crystal & space group & case & method & remark & result \\
\hline
monoclinic gallium(III) oxide & - & Li–S complex (Li_Ga–S_O), charge -2, on the O site with 3 Ga at 1.84 to 1.94 Å and the Ga site with 4 O at 1.84 to 1.87 Å & r²SCAN & such values missed their lab check & initial-state O 1s binding-energy shift from the perfect crystal (mean over 2 atoms 2.3 Å from the defect's centre, the lower in value of 2 sorts there) -2.04 eV; initial-state O 1s binding-energy shift from the perfect crystal (one atom 2.3 Å from the defect's centre, the higher in value of 2 sorts there) -1.66 eV; initial-state O 1s binding-energy shift from the perfect crystal (mean over 2 atoms 3.1 Å from the defect's centre) -0.81 eV; initial-state O 1s binding-energy shift from the perfect crystal (mean over 2 atoms 3.9 Å from the defect's centre, the lower in value of 2 sorts there) -0.72 eV; initial-state O 1s binding-energy shift from the perfect crystal (one atom 3.9 Å from the defect's centre, the higher in value of 2 sorts there) -0.66 eV \\
α-Al2O3 & R-3c & Ga on Al's site next to interstitial Cu, charge +2, spin 1/2, about C1 symmetry & HSE06 & - & net spin on all the Al atoms -0.01 electrons; net spin on all the Cu atoms 0.70 electrons; net spin on all the Ga atoms 0.00 electrons; net spin on all the O atoms 0.30 electrons \\
(111) surface of nickel carrying 4.8 Cl per nm² on the terrace & - & etch step *NiCl + *Cl → NiCl2(g) (the Ni is an adatom, and takes Cl from the terrace), 0.83 nm² cell & rev-vdW-DF2//r2SCAN+rVV10 & not checked against measurements; the open-shell product is less sure & desorption energy of the gaseous product 2.78 eV; desorption energy of the gaseous product (from its lowest adsorbed form found) 3.01 eV \\
a-InGaO (In:Ga = 3:1) & - & Ga atom (neighbours O at 1.84, 1.89, 1.96 and 2.04 Å; H at 1.69 Å; nearest metal In at 3.15 Å; 1.69 Å from the defect) at interstitial H (charge -1; as H on metal; nearest metals Ga at 1.7 Å, In at 2.0 Å, Ga at 2.6 Å, In at 3.6 Å and Ga at 3.7 Å) & r²SCAN & not checked against measurements; a learned potential made the glass; usually not the lowest form at this charge; without the cell's charged background, about 0.2 eV higher per unit of positive charge; with the core hole its sign may differ & initial-state Ga 1s binding-energy shift (relative to its element's mean in the defect-free film) -0.18 eV; initial-state Ga 1s binding-energy shift (relative to the same atom without the defect) -0.14 eV \\
amorphous indium gallium zinc oxide with an atomic ratio of In:Ga:Zn = 1:2:1 & - & O atom (bonded to 1 In and 2 Ga; 2.23 Å from the defect) at interstitial H (charge -1; as a hydroxyl; nearest metals Ga at 2.4 Å, Ga at 2.5 Å, In at 3.1 Å, Ga at 3.3 Å and Ga at 3.3 Å) & r²SCAN & not checked against measurements; a learned potential made the glass; metals trap two of the electrons, and in HSE06 such forms are almost never as stable as charge +1; includes a lasting rearrangement of the glass; without the cell's charged background, about 0.2 eV higher per unit of positive charge; with the core hole its sign may differ & initial-state O 1s binding-energy shift (relative to its element's mean in the defect-free film) 0.34 eV; initial-state O 1s binding-energy shift (relative to the same atom without the defect) 0.13 eV \\
V_C near the polar-face nitrided SiO2–4H-SiC interface & - & 3.2 Å into the 4H-SiC from interface 2, the C face, (000-1), of 4H-SiC against nitrided SiO2, at a site bonded to 4 Si & TASK & one site in one model; shallow levels aren't counted; includes a wider rearrangement of the stack; the carrier is trapped on other atoms nearby; involves a charge that breaks a bond of the interface's own & stable charge with the Fermi level at the VBM of 4H-SiC 2 e; stable charge with the Fermi level at the CBM of 4H-SiC -2 e \\
aqueous cleavage of the Ge-O bond of GeH2(GeH3)-OH (a cluster model of germanium) by water & - & 3 further explicit waters, in pure water, associative path & ωB97M-V/SMD//B3LYP-D4 & this method missed its lab check & Gibbs energy barrier at 25 °C (largest rise from the reactants or any minimum reached first) 101.8 kJ/mol; log10 of the Eyring rate per bond in s⁻¹ (25 °C, in pure water) -5.0 \\
C solute atom at the [1-10]-axis Σ3 symmetric tilt CSL boundary on the (112) plane of bcc W & - & one solute atom per 0.74 nm² & r²SCAN & not checked against measurements & free-surface segregation energy from an interstitial site in bulk W (negative if bound) (solute at its most stable site on either fracture surface) -2.08 eV \\